Calculated properties

| Crystal | Case | Theory | Remark | Lower end of the N–N bond-length range [Å] | Longest N–N bond length [Å] | r(N_ads–Zr_surf) [Å] | Height above the topmost non-hydrogen atom of the adsorbate-free surface [Å] |
|---|---|---|---|---|---|---|---|
| hydroxylated monoclinic ZrO2 (-111) facet with 4.5 μ-OH groups per nm² | N atom (bonded to 2 N, and to Zr of the surface) of intact adsorbed benzotriazole, coverage 0.75 × 10¹⁴ cm⁻² | r2SCAN+rVV10 | at best metastable, as a reacted form is lower; a bond of the surface opens | 1.30 | 1.33 | 2.40 | 1.1 |